Simulation summary

* ZrSn2S2Se4 (space group C2/m): r2SCAN+rVV10 (remark: doubtful: it includes the strain energy of another functional's geometry) ΔEf -0.82 eV/atom
* MoZr2Ge6 (space group No. 21): r2SCAN+SOC (remark: doubtful: it includes the strain energy of another functional's geometry) ΔEf -0.37 eV/atom
* HfMg2GeO6 (space group No. 146): TM (remark: doubtful: the cell isn't fully relaxed) ΔEf -2.75 eV/atom
* RuCoW8Ta10 (space group No. 139): HSE06 hybrid DFT (remark: doubtful: it includes the strain energy of another functional's geometry) ΔEf -0.12 eV/atom
* Al6Fe6CuMn3 (space group No. 5): MACE-MPA-0 (machine-learned potential) ΔEf -0.21 eV/atom
* Y4AlS6 (space group C2): GGA-PBEsol ΔEf -1.85 eV/atom
* SnVZrSe6 (space group No. 8), sheet, 1 ML: r2SCAN+D3(BJ) ΔEf -0.80 eV/atom
* BaCdOS (space group P63mc): PBEsol+D3 (remark: doubtful: it includes the strain energy of another functional's geometry) ΔEf -1.85 eV/atom
* Ru3Nb2Ti (space group No. 164): SevenNet-l3i5 (machine-learned potential) ΔEf -0.36 eV/atom
* SrNiAl2 (space group R-3m): r2SCAN meta-GGA ΔEf -0.37 eV/atom
* AlCoRhRu (space group No. 156): GGA-PBEsol ΔEf -0.17 eV/atom
* PdRb2Cl3I (space group No. 38): r2SCAN meta-GGA ΔEf -1.54 eV/atom